Crystal	Space group	Method	net magnetic moment μ [Bohr magnetons per atom]
orthorhombic In2NiMg	Cmcm, orthorhombic	r2SCAN meta-GGA	0.0
BaAc3	I4/mmm	r2SCAN meta-GGA	0.0